Q: What does derived from a search for surface states (r²SCAN+rVV10) give for chalcopyrite AgAlTe2 (remark: may differ on a face or cut of like energy)?
A: The surface band gap as a percentage of the bulk gap at the semi-local level is 98 %.

Q: What does the study of a defect (r²SCAN, against HSE06's band edges) give for As at the Si position (AsSi) in MgCdSi2P4 (space group No. 82)?
A: The E_f(defect) at EF = (EV + EC)/2 for the most favorable chemical potentials is 1.10 eV and the formation energy of the defect on its preferred site (Fermi level at midgap, most favourable chemical potentials) is 1.10 eV.

Task: estimate the r2SCAN meta-GGA result for a (11-4)-oriented surface of FeCo4Ni8 (space group No. 12).
Answer: WF 5.0 eV

Q: What does DFT (PBEsol) give for a (211)-oriented surface of Th2Tl (space group No. 140)?
A: The surface energy per unit area is 1.1 J/m².